HISS gives B_C near the interface of SiO₂ with the polar (0001) and (000-1) faces of 4H-SiC (6.4 Å deep in 4H-SiC, interface 1, Si-face (0001) 4H-SiC/SiO₂) (remark: one site in one model; the same calculation in HSE06 missed its lab check) a thermodynamic transition level ε(+1/0) relative to the 4H-SiC valence band maximum of 0.18 eV and a thermodynamic transition level ε(0/-1) relative to the 4H-SiC valence band maximum of 0.84 eV.